Simulation summary

We ran rev-vdW-DF2 on MoVTe4 (space group P-6m2) and found that its cell parameter a is 3.559 Å and its c is 13.78 Å. We ran PBE on a lithium atom occupying a magnesium lattice site (Li_Mg) in chalcopyrite MgGeP2 (1 of 8 replaced) and found that its cell parameter a is 5.809 Å, its c is 10.61 Å, its doped-site bond distance d_avg, averaged over the 4 nearest neighbours is 2.479 Å and its change in average atomic volume is -0.764 %.